Computed values

According to LAK on r2SCAN geometries, Ga-site-doped GaAs (F-43m) with 6.9×10²⁰ Hf atoms per cm³ (3.12% of that sublattice) (periodic array of neutral dopants, at the undoped r2SCAN lattice, no spin-orbit coupling) (remark: not checked against measurements) has a mean energy of the minority-spin Hf d level in the conduction band above the valence band edge of 2.28 eV, a minimum energy of the minority-spin Hf d band within the conduction band, measured from the valence-band edge of 1.99 eV, a maximum energy of the minority-spin Hf d level within the conduction band above the VBM of 2.67 eV, an electron filling of the minority-spin hafnium d level within the conduction band of 0.0 % and a minority-spin Hf d conduction-band level weight on Hf of 39 %.